Within GGA-PBEsol, monoclinic ZrO2 [P21/c] is found to have an energy difference ΔE with respect to the fluorite structure of -47.01 meV per atom.

monoclinic hafnia [No. 14] was studied in GGA-PBE (remark: doubtful: it includes the strain energy of another functional's geometry), where its energy difference ΔE with respect to the fluorite structure equals -81.61 meV per atom.